Computed values

rhombohedral Na7CN2 (R-3m, #166) / DFT-r2SCAN / V/N 28 Å³ per atom
trigonal InSiAsO6 (P-31c, #163), temperature: 300 / DFT-r2SCAN / lattice thermal conductivity along [001] at 300 K obtained by solving the BTE with r2SCAN force constants 16.97 W/mK
hexagonal Mg2TiO3 (20-21) (P6_3/mmc, #194) / DFT-r2SCAN (remark: may be polar) / surface energy 1.6 J m⁻²
c-BN / DFT-r2SCAN / bulk modulus 392 GPa [experiment: bulk modulus = 400 GPa (zinc blende, 300 K, adiabatic, derived from elastic constants)]